Computed values

With r2SCAN+rVV10, we obtain for Y-doped wurtzite ZnO with Y on 4.17% of cation sites and charge-compensating vacancies on 2.08% of cation sites (stress-free, Zn45Y2O48 SQS supercell, one configuration) (remark: not checked against measurements) a stiffened longitudinal acoustic velocity along c of 6.36 km/s.
Calculations on wurtzite ZnO with Li on 4.17% of the cation sites and compensating vacancies on 2.08% of the O sites (stress-free, one quasi-random Zn46Li2O47 cell) with r2SCAN+rVV10 (remark: not checked against measurements) yield a stiffened longitudinal acoustic velocity along c of 6.30 km/s.